{"formula": "MgTe", "sg": "Fm-3m", "xc": "vdW-DF-cx", "longitudinal sound speed in the polycrystalline material [km/s]": 4.443, "isotropic aggregate VS [km/s]": 2.667, "θD from elastic constants [K]": 294.2}
{"formula": "CsPdTe", "sg": "#12", "case": "(010) facet, 9.1 Å slab", "xc": "vdW-DF3-opt1", "CBM depth below vacuum [eV]": 4.16}
{"formula": "Ti₃MoRuCo", "sg": "#99", "case": "Nb incorporated on the Mo sublattice, 1 out of 4", "xc": "DFT-r2SCAN", "electronic density of states near the Fermi level (within about 0.4 eV) [states/eV per atom]": 0.772}
{"formula": "Zr₈CN₇", "sg": "#123", "case": "neutral vacancy on the N sublattice (site 1 of 4), 32-atom supercell", "xc": "DFT-PBEsol", "electronic density of states near the Fermi level (within about 0.4 eV) [states/eV per atom]": 0.343}
{"formula": "SnSi₃C", "sg": "#44", "case": "(010) facet, 3.8 Å slab", "xc": "DFT-HSE06", "electronic density of states near the Fermi level (within about 0.2 eV) [states/eV per atom]": 0.151}
{"formula": "ZrTi₃C₂Se₂", "sg": "#156", "case": "neutral vacancy on the Ti sublattice (site 2 of 3), 32-atom supercell, elemental reference states", "xc": "r2SCAN+D3(BJ)", "formation energy E_f [eV]": 4.52}
{"formula": "Sc3VO7", "sg": "C2221", "xc": "DFT-r2SCAN", "unit cell dimension a [Å]": 7.124, "unit cell dimension b [Å]": 9.779, "c-axis length [Å]": 6.895}
{"formula": "sillimanite (Al₂SiO₅)", "case": "Li incorporated on the Al sublattice (4-fold site), 1 out of 8", "xc": "DFT (LDA)", "net spin magnetic moment per cell [μB]": 2.001, "maximum local spin moment [μB]": 0.542}
{"formula": "La3Rh4Ga2", "sg": "C2/m", "xc": "DFT-HSE06", "electronic density of states near the Fermi level (within about 0.4 eV) [states/eV per atom]": 0.490}
{"formula": "CaMnIrGe₂", "sg": "#119", "case": "(100) facet, 8.0 Å slab", "xc": "DFT (LDA)", "electronic density of states near the Fermi level (within about 0.2 eV) [states/eV per atom]": 0.531, "spin polarization P close to the Fermi level [%]": 0.61, "maximum local spin moment [μB]": 3.474}
{"formula": "Ge₃SiC₄", "sg": "#187", "xc": "HSE06+D3(BJ)", "calculated largest spacing between adjacent energy levels near the Fermi level [eV]": 2.278, "calculated energy separation between the highest filled and lowest empty states [eV]": 2.278}
{"formula": "Cd₂Zn₃S₅", "sg": "#8", "case": "(010) facet, 5.8 Å slab", "xc": "HISS", "CBM depth below vacuum [eV]": 3.32}
{"formula": "In₂Ga₂PSb₃", "sg": "#166", "case": "neutral Ga-on-Sb antisite (next to 6 Ga), 32-atom supercell", "xc": "DFT-r2SCAN", "electronic density of states near the Fermi level (within about 0.4 eV) [states/eV per atom]": 0.425}
{"formula": "Pd₅Au", "sg": "#12", "case": "neutral Au-on-Pd antisite (site 3 of 3), 36-atom supercell", "xc": "DFT-r2SCAN", "average displacement of first-nearest-neighbor atoms away from the defect site [Å]": 0.015, "maximum host-atom displacement [Å]": 0.020}
{"formula": "V₃Ru₃Ga₂", "sg": "#160", "xc": "DFT-r2SCAN", "volume [Å³ per atom]": 13.4}
{"formula": "Mg2LaZn2Sn2", "sg": "R-3m", "case": "(11-20) surface, 7.0 Å film", "xc": "DFT-r2SCAN", "workfunction [eV]": 3.73}
{"formula": "PtSe₂", "sg": "#166", "xc": "HSE06+D3", "calculated smallest direct gap [eV]": 1.473}
{"formula": "Sr₂Ga₃", "sg": "#63", "case": "neutral vacancy on the Sr sublattice (7-fold site), 50-atom supercell", "xc": "DFT-r2SCAN", "electronic density of states near the Fermi level (within about 0.4 eV) [states/eV per atom]": 0.562}
{"formula": "Cd₃ZnS₄", "sg": "#160", "case": "neutral interstitial Zn, 32-atom supercell", "xc": "r2SCAN+rVV10", "net spin magnetic moment per cell [μB]": 0.000, "maximum local spin moment [μB]": 0.000}
{"formula": "CeAg₂In Heusler compound", "case": "Pb incorporated on the In sublattice, 1 out of 8", "xc": "DFT-PBEsol", "electronic density of states near the Fermi level (within about 0.4 eV) [states/eV per atom]": 2.298, "spin polarization P close to the Fermi level [%]": 57.32, "net spin magnetic moment per cell [μB]": 5.962, "maximum local spin moment [μB]": 0.687}
{"formula": "Hf₂W₂C₃Si", "sg": "#194", "case": "Nb incorporated on the W sublattice, x_Nb = 25%", "xc": "DFT-PBEsol", "electronic density of states near the Fermi level (within about 0.4 eV) [states/eV per atom]": 0.336}
{"formula": "Ag₇Cu₂", "sg": "#164", "case": "Pb incorporated on the Ag sublattice (site 2 of 4), 1 out of 28", "xc": "DFT-r2SCAN", "unit cell dimension a [Å]": 2.879, "c-axis length [Å]": 20.54, "average of the 12 shortest interatomic distances from the doping site [Å]": 2.918, "volume change per atom [%]": 1.851}
{"formula": "Ba₄P₂S", "sg": "#141", "case": "neutral vacancy on the Ba sublattice, 28-atom supercell", "xc": "r2SCAN+D3(BJ)", "net spin magnetic moment per cell [μB]": 2}
{"formula": "Co₄Pd₅PtNi₂", "sg": "#1", "xc": "DFT-r2SCAN", "magnetic moment [μ_B/atom]": 0.96}
{"formula": "zinc-blende BePo", "sg": "#216", "case": "(110) facet, 12.3 Å slab", "xc": "TASK", "ionisation energy [eV]": 4.94}
{"formula": "ilmenite-type ZnSiO₃", "sg": "#148", "case": "Sn incorporated on the Si sublattice, x_Sn = 12.5%", "xc": "r2SCAN+D3(BJ)-ATM", "calculated largest spacing between adjacent energy levels near the Fermi level [eV]": 4.184, "calculated energy separation between the highest filled and lowest empty states [eV]": 4.184}
{"formula": "PtTe", "sg": "#194", "case": "(10-10) facet, 7.3 Å slab", "xc": "DFT-r2SCAN", "surface formation energy [J m⁻²]": 0.34}
{"formula": "In6AlP6Sb", "sg": "R3m", "case": "neutral In vacancy (site 3 of 6), 42-atom cell", "xc": "PBE0", "remark": "doubtful", "net spin magnetic moment per cell [μB]": 0.500, "maximum local spin moment [μB]": 0.072}
{"formula": "CoPt4Ni4", "sg": "I4/mmm", "case": "Ag substituting for Ni, 1 in 12", "xc": "DFT-r2SCAN", "substitution energy E_sub [eV]": 0.77}
{"formula": "RuIr", "sg": "#187", "xc": "DFT-PBEsol", "electronic density of states near the Fermi level (within about 0.4 eV) [states/eV per atom]": 0.899}
{"formula": "W₁₁Mo₅", "sg": "#6", "xc": "HISS", "electronic density of states near the Fermi level (within about 0.4 eV) [states/eV per atom]": 0.313}
{"formula": "orthorhombic perovskite NaCoF₃", "case": "(100) facet, 11.2 Å slab", "xc": "HISS", "remark": "not the ground state", "calculated band gap Eg [eV]": 6.05}